We ran r2SCAN on Mn(Cu) in RhNiCuZn (space group F-43m) (1 in 8) and found that its unit-cell parameter a is 5.818 Å, its average distance from the dopant site to its 8 nearest neighbors is 2.533 Å and its relative change in volume per atom is 0.760 %. We ran r2SCAN on Co(Si) in hexagonal pentatitanium trisilicide (1 in 12) and found that its unit-cell parameter a is 7.428 Å, its unit cell dimension c is 5.116 Å, its average distance from the dopant site to its 11 nearest neighbors is 2.668 Å and its relative change in volume per atom is -0.473 %. We ran r2SCAN on Ge(Sn) in Ca₆Sn₂NF (space group I4/mmm) (1 in 6) and found that its unit-cell parameter a is 6.890 Å, its unit cell dimension c is 9.742 Å, its average distance from the dopant site to its 12 nearest neighbors is 3.420 Å and its relative change in volume per atom is -1.148 %. When Cd(Al) in NbRuAl₂ (space group P4/mmm) (5% Cd) is calculated with r2SCAN, the unit-cell parameter a is 2.987 Å, the unit cell dimension c is 6.778 Å, the average distance from the dopant site to its 13 nearest neighbors is 2.867 Å and the relative change in volume per atom is 0.901 %. We ran r2SCAN on N(As) (site 6 of 6) in In₂Ga₂PAs₃ (space group Pm) (1 in 12) and found that its unit-cell parameter a is 7.091 Å, its cell parameter along the b axis is 4.065 Å, its unit cell dimension c is 13.49 Å, its average distance from the dopant site to its 4 nearest neighbors is 2.188 Å and its relative change in volume per atom is -3.529 %. Experimentally, IrB (P-6m2) has a = 2.815, c = 2.823 Å (WC type). We ran r2SCAN on IrB (space group P-6m2) and found that its unit-cell parameter a is 3.033 Å and its unit cell dimension c is 2.700 Å. We ran r2SCAN on Ru(Co) in W₂RhCo (space group I4/mmm) (1 in 8) and found that its unit-cell parameter a is 3.811 Å, its unit cell dimension c is 7.661 Å, its average distance from the dopant site to its 12 nearest neighbors is 2.724 Å and its relative change in volume per atom is 0.853 %. When RbCrSe₂ (space group R-3m) is calculated with r2SCAN, the unit-cell parameter a is 3.862 Å, the unit cell dimension c is 23.09 Å, the D_calc is 4.936 g/cm^3, the nearest-neighbor distance averaged over all atoms is 2.787 Å and the smallest interatomic separation is 2.594 Å.